- Ta2NiP (P21/m): RPBE hydrogen adsorption energy minus nitrogen adsorption energy calculated with the RPBE functional 1.069 eV